Computed values

AMSET without the carriers' screening of phonons (r²SCAN's bands fitted to HSE06's, with spin-orbit coupling) run on CaSc2Se4 [P2/m] finished: share of polar phonons in the pure crystal's scattering of electrons at 300 K = 99 %, ratio of the best axis's peak power factor with electrons at 300 K by AMSET to the worst axis's at that doping = 3.4, peak power factor with electrons at 300 K by AMSET along the best axis = 6.1 μW/(cm K²), conductivity with 10¹⁹ electrons per cm³ at 300 K by AMSET = 52 S/cm, mobility with 10¹⁹ electrons per cm³ at 300 K by AMSET = 32 cm²/(V s)